According to LDA, a BaCdAsF(100) slab (P4/nmm) (8.8 Å film) has a CBM depth below vacuum of 2.88 eV.